melt-quenched amorphous InGaZnO4 (quench rate 3 K/ps), O atom (bonded to 2 In and 1 Ga; 3.90 Å from the defect) at an O vacancy (charge 0; the missing O was bonded to 2 Ga and 1 Zn; nearest metals Zn at 1.4 Å, Ga at 1.6 Å, Ga at 2.6 Å, Ga at 3.2 Å and Zn at 3.5 Å); r²SCAN (remark: such values missed their lab check; a learned potential made the glass); electric quadrupole coupling constant C_Q of the O-17 nucleus: 5.77 MHz; quadrupolar asymmetry parameter ηQ: 0.22